First-principles data

HgSn₂Bi₂ (I4/mmm), Hg 4f core electrons, reference: mercury, in space group 166 by r²SCAN → binding energy below the Fermi energy 99.84 eV, core-level shift -0.06 eV, core-level shift excluding final-state screening -0.66 eV, final-state contribution to the core-level shift 0.61 eV
SrIrIn₂ (Cmcm), Ir 4f7/2 core electrons by HSE06 → binding energy below the Fermi energy 58.46 eV
L12-ordered CoPt₃, Pt 4f core electrons, reference: platinum, in space group 225 by r²SCAN → binding energy below the Fermi energy 71.54 eV, core-level shift 0.47 eV, core-level shift excluding final-state screening 0.18 eV, final-state contribution to the core-level shift 0.29 eV
Ta₄CN₃ (Pm-3m), Ta 4f core electrons, reference: tantalum, in space group 229 by r²SCAN → binding energy below the Fermi energy 23.89 eV, core-level shift 2.29 eV, core-level shift excluding final-state screening 2.37 eV, final-state contribution to the core-level shift -0.08 eV